Calculated properties

## tetragonal intermetallic Sc4NiIr3 (I4/mmm, no. 139), (114) surface plane
r2SCAN results
work function: 4.02 eV